crystal	space group	case	theory	density of states within about 0.2 eV of the Fermi level [states/eV per atom]
rhombohedral Hf5C4O	R-3m, #166	-1% [11-20] uniaxial strain	SOGGA	0.273
triclinic Zn2In2GaGe	P1, #1	-	MS-B86bl	0.327
Mo3Se2S2	C2/m	-	PBEsol	0.664
triclinic PdGaF6	P-1, #2	-	r²SCAN	0.606